Simulation summary

Zr4Mo2C3 (space group P3m1) / PET-OMat-S (machine-learned potential) / volume: 15.4 Å³/atom
triclinic PSiF7 (space group P-1) / r²SCAN+rVV10 / volume: 13.6 Å³/atom